compound	symmetry	theory	result
ordered Hg₀.₂Zn₀.₈S₀.₈Se₀.₂	R3m, No. 160	HSE06	computed direct band gap 1.144 eV
MgCaScIn	F4̄3m, No. 216	SG4	elastic stiffness coefficient c44 50.03 GPa; Hill-averaged Poisson ratio 0.231; polycrystalline longitudinal sound velocity 4.847 km/s; v_t (polycrystal) 2.865 km/s; Θ_D (elastic) 324.4 K